BEEF-vdW on rev-vdW-DF2 geometries run on unmodified RuAl (110) surface, ordered monolayer of the thiol C6H5F9S (R-SH → RS* + ½ H2, R = 1H,1H,2H,2H-perfluorohexyl) (remark: this kind of calculation missed its lab check; r2SCAN+rVV10's magnetism here may be an artefact) finished: surface density that minimises the energy per adsorbed molecule (2.28, 2.66 and 3.19 compared) = 3.19 molecules/nm²
BEEF-vdW on rev-vdW-DF2 geometries run on uncoated rutile-phase GeO2(110), ordered monolayer of the carboxylic acid C11H5F17O2 (R-COOH → RCOO* + H*, R = 1H,1H,2H,2H-perfluorodecyl, H* on a surface anion) (remark: this kind of calculation missed its lab check; sensitive to the slab's thickness) finished: surface density that minimises the energy per adsorbed molecule (2.24, 2.8 and 3.74 compared) = 2.80 molecules/nm²
r²SCAN+rVV10 on rev-vdW-DF2 geometries run on unmodified NiAl (110) surface, ordered monolayer of the phosphonic acid C10H6F17O3P (R-PO(OH)2 → RPO3* + H2, R = 1H,1H,2H,2H-perfluorodecyl) (remark: this kind of calculation missed its lab check) finished: surface density that minimises the energy per adsorbed molecule (2.47, 2.89 and 3.46 compared) = 3.46 molecules/nm²
optB88-vdW on rev-vdW-DF2 geometries run on clean gold (111) surface, ordered monolayer of the sulfonic acid C6H6O3S (R-SO3H → RSO3* + ½ H2, R = phenyl) (remark: this kind of calculation missed its lab check; without the herringbone reconstruction) finished: surface density that minimises the energy per adsorbed molecule (3.43, 3.92 and 4.58 compared) = 4.58 molecules/nm²